Calculated properties

compound & symmetry & method & result \\
\hline
C$_{7}$H$_{5}$ClO$_{2}$Ru & #14 & r2SCAN+rVV10 & n(O 2p) per atom summed over filled states 4.4; centre of gravity of the occupied O 2p states with respect to the top of the valence band -6.26 eV; n(Cl 3p) per atom summed over filled states 5.5; centre of gravity of the occupied Cl 3p states with respect to the top of the valence band -1.74 eV \\
Cu3 Pt2 Zn6 & #1 & r2SCAN & n(Pt 5d) per atom summed over filled states 9.3; centroid of the occupied Pt 5d PDOS (E$_{F}$ = 0) -3.60 eV; n(Cu 3d) per atom summed over filled states 9.8; centroid of the occupied Cu 3d PDOS (E$_{F}$ = 0) -3.21 eV; n(Zn 3d) per atom summed over filled states 10; centroid of the occupied Zn 3d PDOS (E$_{F}$ = 0) -7.79 eV \\
Pd3Bi2Se & C2/c & r2SCAN & n(Pd 4d) per atom summed over filled states 9.3; centroid of the occupied Pd 4d PDOS (E$_{F}$ = 0) -2.86 eV; n(Bi 6s) per atom summed over filled states 1.9; centroid of the occupied Bi 6s PDOS (E$_{F}$ = 0) -10.92 eV; n(Bi 6p) per atom summed over filled states 3.0; centroid of the occupied Bi 6p PDOS (E$_{F}$ = 0) -3.28 eV \\
Ba1 F8 Na2 U1 & #1 & r2SCAN+U & n(Ba 5p) per atom summed over filled states 5.9; centre of gravity of the occupied Ba 5p states with respect to the top of the valence band -11.28 eV; n(U 6d) per atom summed over filled states 1.1; centre of gravity of the occupied U 6d states with respect to the top of the valence band -5.33 eV; n(U 5f) per atom summed over filled states 2.6; centre of gravity of the occupied U 5f states with respect to the top of the valence band -1.05 eV \\
Rh6 Si1 Sn3 Sr1 & #187 & r2SCAN & n(Si 3p) per atom summed over filled states 2.6; centroid of the occupied Si 3p PDOS (E$_{F}$ = 0) -4.36 eV \\
Ca1 Ir1 O6 Y2 & #14 & r2SCAN & n(Y 4d) per atom summed over filled states 1.2; centre of gravity of the occupied Y 4d states with respect to the top of the valence band -4.30 eV; n(Ir 5d) per atom summed over filled states 6.7; centre of gravity of the occupied Ir 5d states with respect to the top of the valence band -3.53 eV; n(O 2p) per atom summed over filled states 5.0; centre of gravity of the occupied O 2p states with respect to the top of the valence band -3.88 eV \\
BaNi12P6 & R-3m & r2SCAN & n(Ba 5p) per atom summed over filled states 6.0; centroid of the occupied Ba 5p PDOS (E$_{F}$ = 0) -13.35 eV; n(Ni 3d) per atom summed over filled states 8.9; centroid of the occupied Ni 3d PDOS (E$_{F}$ = 0) -2.45 eV; n(P 3p) per atom summed over filled states 3.9; centroid of the occupied P 3p PDOS (E$_{F}$ = 0) -5.57 eV \\
O5 Sr2 Ti2 & #12 & r2SCAN+U & n(Ti 3d) per atom summed over filled states 2.2; centroid of the occupied Ti 3d PDOS (E$_{F}$ = 0) -4.67 eV; n(O 2p) per atom summed over filled states 5.1; centroid of the occupied O 2p PDOS (E$_{F}$ = 0) -5.33 eV \\
C$_{9}$H$_{14}$Br$_{4}$ & #2 & r2SCAN+rVV10 & n(C 2p) per atom summed over filled states 3.2; n(H 1s) per atom summed over filled states 0.7; centre of gravity of the occupied H 1s states with respect to the top of the valence band -4.16 eV; n(Br 4p) per atom summed over filled states 5.1; centre of gravity of the occupied Br 4p states with respect to the top of the valence band -1.38 eV \\
AgCuHfSe3 & Cmcm & r2SCAN & n(Ag 4d) per atom summed over filled states 9.9; centre of gravity of the occupied Ag 4d states with respect to the top of the valence band -3.92 eV; n(Cu 3d) per atom summed over filled states 9.7; centre of gravity of the occupied Cu 3d states with respect to the top of the valence band -2.70 eV; n(Hf 5d) per atom summed over filled states 2.8; n(Se 4p) per atom summed over filled states 4.7 \\
Ga2 Pd5 Sc1 & #139 & r2SCAN & n(Ga 4p) per atom summed over filled states 2.2; centroid of the occupied Ga 4p PDOS (E$_{F}$ = 0) -4.33 eV \\
Sc2PdGa & Fm-3m & r2SCAN & n(Sc 3d) per atom summed over filled states 1.8; centroid of the occupied Sc 3d PDOS (E$_{F}$ = 0) -2.12 eV; n(Pd 4d) per atom summed over filled states 9.2; centroid of the occupied Pd 4d PDOS (E$_{F}$ = 0) -3.53 eV; n(Ga 4s) per atom summed over filled states 1.3; centroid of the occupied Ga 4s PDOS (E$_{F}$ = 0) -6.58 eV \\